Calculations on the tetragonal Co4 Ga3 Ta1(100) surface (I4/mmm, tetragonal) (d_slab = 6.1 Å) with r2SCAN yield a net spin moment of 0.36 Bohr magnetons per atom.